DFT results

the fragmentation of gaseous HfCl₂(NH₂)₂ into HfCl₂(NH₂) and NH₂⁻ upon electron capture was studied in r2SCAN-D4//ωB97X-D3(BJ) (remark: not checked against measurements), where its 0 K thermochemical threshold energy equals 3.90 eV.
Within CCSD(T)//ωB97X-D3(BJ), the gas-phase dissociative electron attachment e⁻ + SiOFBr → SiFBr + O⁻ (remark: not checked against measurements) is found to have a 0 K thermochemical threshold energy of 4.01 eV.
the gas-phase dissociative electron attachment e⁻ + GeF4(OMe2) → GeF4⁻ + Me2O was studied in r2SCAN-D4//ωB97X-D3(BJ) (remark: not checked against measurements), where its 0 K thermochemical threshold energy equals -1.06 eV.
gas-phase Cl⁺ formation via e⁻ + SrCl → Sr + Cl⁺ + 2e⁻ was studied in ωB97M-V//ωB97X-D3(BJ) (remark: not checked against measurements), where its 0 K thermochemical threshold energy equals 17.14 eV.